compound; space group; system; functional; remark; result; measured
ordered Cu2Zn0.5Cd0.5SiS2Se2; P1; uniaxial strain ε = -1% along [010]; DFT (r2SCAN); -; "largest S–ligand distance in the first coordination shell 2.541 Å; mean transverse normal strain 0.302 %"; -
ScFeO3; R-3c; -; DFT-PBEsol; doubtful; heat of formation -2.33 eV/atom; -
PuNTe; P4/nmm; +1% isotropic strain within the (001) plane; hybrid DFT (HSE06); -; "near-Fermi-level density of states (DOS, window half-width ≈ 0.2 eV) 0.372 states/eV per atom; spin polarization around the Fermi energy 6.57 %; maximum spin magnetic moment on a single atom 3.640 Bohr magnetons"; -
TiPt2SSe5; Cm; -; r²SCAN+D3(BJ); -; mean atomic volume 21.3 Å^3/atom; -
cesium neptunium silver sulfide CsNpAgS3; Cmcm; -; hybrid DFT (HSE06); -; maximum spin magnetic moment on a single atom 2.932 Bohr magnetons; -
Fe7Pt intermetallic; I4/mmm; -; DFT-PBEsol; -; B0 195 GPa; -
Pt10SeS7; P1; -; HSEsol; -; calculated band gap 0.00 eV; -
CoPtNi; P3m1; +3% biaxial strain in the (11-20) plane, other dimensions held; DFT-PBEsol; -; "near-Fermi-level density of states (DOS, window half-width ≈ 0.2 eV) 1.265 states/eV per atom; average band velocity magnitude at EF 3.072 10⁵ m/s; spin polarization around the Fermi energy -71.41 %; maximum spin magnetic moment on a single atom 1.875 Bohr magnetons; half-trace of the in-plane stress tensor (compression negative) 14.41 GPa"; -
Ni3Cu intermetallic; Pmmn; -; EAM (force field); -; mean atomic volume 11.3 Å^3/atom; -
AuSbSn; R-3m; -; PET-OMat-S (machine-learned potential); without LO-TO splitting; top zone-centre optical mode 129 1/cm; -
Pd2CdAuZn; Cmcm; -; DFT-PBEsol; -; B0 150 GPa; -
ordered AuCd0.5Zn0.5; P4/mmm; -; RPA@r²SCAN; -; heat of formation -0.24 eV/atom; -
weberite-type La3NbO7; Pnma; -2.4% isotropic strain within the (100) plane; DFT-PBEsol; without LO-TO splitting; top zone-centre optical mode 799 1/cm; -
IBr3; P-1; -; HSE06+D3; -; "D_calc 3.911 g/cm³; mean NN distance 2.609 Å; a-axis lattice constant 5.817 Å; b-axis length 6.443 Å; lattice constant c 8.923 Å; average distance from the Br site to the atoms in its nearest-neighbour shell 2.698 Å"; -
AuZn5 intermetallic; Cmmm; -; DFT-PBEsol; -; mean atomic volume 14.4 Å^3/atom; -
4H hexagonal Ag; -; [1-100]–[11-20] shear strain: +4.5%; DFT (r2SCAN); -; "near-Fermi-level density of states (DOS, window half-width ≈ 0.2 eV) 0.264 states/eV per atom; average band velocity magnitude at EF 14.41 10⁵ m/s; energy relative to the unstrained structure 2.494 meV atom⁻¹; shear stress τ 1.412 GPa"; -
GaAl3As4; R3m; -; HSEsol; -; calculated Eg (direct) 2.024 eV; Ga0.25Al0.75As (alloy, F-43m): smallest direct gap = 2.42 eV (300 K, Schottky barrier photoresponse)
Rh2CoBi intermetallic; I4/mmm; -; DFT-PBEsol; -; "near-Fermi-level density of states (DOS, window half-width ≈ 0.2 eV) 0.595 states/eV per atom; average band velocity magnitude at EF 3.535 10⁵ m/s; spin polarization around the Fermi energy -20.06 %; polycrystalline shear modulus in the Voigt-Reuss-Hill approximation 68.43 GPa; modulus of elasticity (Hill average) 183.2 GPa; single-crystal elastic constant C11 248.9 GPa"; -
ZnNbF6; Fm-3m; -; DFT-PBEsol; -; heat of formation -2.67 eV/atom; -
ZrScFe7 intermetallic; Cm; -; DFT (r2SCAN); doubtful: it includes the strain energy of another functional's geometry; heat of formation -0.08 eV/atom; -
calcium palladium antimonide CaPdSb; P63/mmc; -; DFT-PBEsol; -; mean atomic volume 23.7 Å^3/atom; -
Al4NP2Sb; Amm2; +3% shear strain between [010] and [001]; PET-OMat-S (machine-learned potential); -; "energy relative to the unstrained structure 2.893 meV atom⁻¹; shear stress τ 1.530 GPa"; -
potassium lithium lead chloride KLi2Pb2Cl8; P-1; -; DFT (r2SCAN); -; heat of formation -1.52 eV/atom; -
indium niobium oxide InNbO4; P2/c; uniaxial strain ε = -0.8% along [100]; mBJ; -; calculated band gap 4.26 eV; -